Compound & Space group & System & Theory & Remark & Result & experiment \\
\hline
(0 1 0) TlFeBr$_3$ surface & Pnma & t$_{film}$ = 7.6 Å & HSE06 & - & electron affinity 3.22 eV & - \\
SrMnSi & P4/nmm & - & PBEsol & - & transverse speed of sound in a polycrystal 2.478 km/s; elastic Debye temperature 286.3 K & - \\
(0 1 0) Pd$_3$Ge surface & Pnma & t$_{film}$ = 11.6 Å & SG4 & - & density of states within about 0.2 eV of the Fermi level 0.484 states/eV per atom & - \\
VW$_4$Si$_{10}$ & Fmmm & - & r2SCAN+rVV10+SOC & - & density of states within about 0.4 eV of the Fermi level 0.219 states/eV per atom & - \\
(0 0 1) MgBi$_2$O$_6$ surface & P4$_2$/mnm & t$_{film}$ = 14.7 Å & PET-OMat-S (machine-learned potential) & - & surface energy 1.51 J/m2 & - \\
Pt$_2$AuCu$_2$Pd$_3$ & C2/m & - & r2SCAN & - & density 14.64 g/cm³; mean distance to the nearest neighbour 2.726 Å; lattice constant a 7.735 Å; lattice constant b 7.775 Å; lattice constant c 5.452 Å; β of the conventional cell 134.4 ° & - \\
(1 0 0) tetragonal CsAgCl$_2$ surface & - & t$_{film}$ = 7.4 Å & r2SCAN & - & ionization potential 5.54 eV & - \\
YPdAs & P31m & neutral As vacancy (next to 3 Pd and 6 Y), 27-atom simulation cell, with respect to the elemental phases & mBEEF & doubtful: it includes the strain energy of another functional's geometry & formation energy 4.11 eV & - \\
Hf$_5$Ge$_3$ & P6$_3$/mcm & Sc substitutional on Hf (8-fold site), site fraction 1/20 & PET-OMat-S (machine-learned potential) & - & substitution energy -0.09 eV & - \\
Mg3Cd4S6Se & Cm & Cl substituting for S (site 2 of 6), 1 in 12 & r2SCAN & - & substitution energy 1.18 eV & - \\
Ni$_2$Co$_3$RuSi$_4$ & P2/m & - & MACE-MPA-0 (machine-learned potential) & - & shear modulus (Hill average) 76.77 GPa; Young's modulus (Hill average) 204.6 GPa; highest zone-centre vibration of the computed cell 415.4 cm⁻¹; Poisson's ratio (Hill average) 0.332; longitudinal speed of sound in a polycrystal 6.667 km/s; transverse speed of sound in a polycrystal 3.341 km/s & - \\
Au$_5$Ag$_2$In$_6$Sb$_2$ & P1 & neutral Sb vacancy (10-fold site), 30-atom simulation cell, with respect to the elemental phases & PBEsol & doubtful & formation energy 1.10 eV & - \\
EuI2 & Pbca & - & PBEsol & - & largest spin moment on one atom 6.942 μB & - \\
wadsleyite (dimagnesium silicate) & - & - & PBEsol & - & formation energy -2.85 eV/atom & formation enthalpy = -2142 kJ/mol (β, 298 K, assessed from calorimetry and phase equilibria) \\
TiPt$_2$S$_2$Se$_4$ & P$\bar{3}$m1 & neutral Pt on the Ti site, 36-atom simulation cell, with respect to the elemental phases & MACE-MPA-0 (machine-learned potential) & doubtful: it includes the strain energy of another functional's geometry & formation energy 3.39 eV & - \\
α-iron disilicide & - & Ti substitutional on Si, site fraction 1/16 & r2SCAN & - & lattice constant a 2.686 Å; lattice constant c 5.180 Å; mean distance from the doped site to its 5 nearest neighbours 2.457 Å; change in volume per atom 1.931 % & - \\